Simulation summary

Formula & Symmetry & Method & Remark & Result \\
\hline
Rb3PrAc2S6 & C2/m & HSE06 hybrid DFT & 4f levels left out & calculated minimum direct energy gap 3.59 eV; calculated E_gap with SO coupling 3.44 eV; calculated smallest direct gap including spin–orbit coupling (SOC) 3.54 eV \\
K4Ce3PuSe8 & R-3m & r²SCAN+rVV10 & - & average volume per atom 30.8 A^3/atom \\
YNi₂In₂ & P4/nmm & r2SCAN meta-GGA & - & calculated density 7.51 g/cm3 \\
Ta₅Ru₆Ge & Immm & r2SCAN meta-GGA & - & average volume per atom 15.3 A^3/atom \\
VMn2Co5 & I4/mmm & r2SCAN meta-GGA & - & magnetisation μ_0M 1.87 T; DOS spin polarization at E_F 24 % \\
Co2MoAl & P4/mmm & r2SCAN meta-GGA & - & real part of the dielectric function at 633 nm 2.6; ε_2 at 633 nm 26 \\
ordered Na₀.₅Li₀.₅PrTe₂ & P2/m & r²SCAN+rVV10 & - & electron density-of-states effective mass 0.88 m0; conduction-band effective DOS at 300 K 2.1e+19 cm⁻³; CB1–CB2 separation 0.01 eV; effective mass of a hole (m*_h) 0.64 m0; density of states effective mass of holes 1.3 m0; N_V (300 K) 3.9e+19 cm⁻³ \\
SrZn₃In₉ & C2/m & r2SCAN meta-GGA & - & resistivity–mean free path product along the worst axis 15.7 ×10⁻¹⁶ Ω m² \\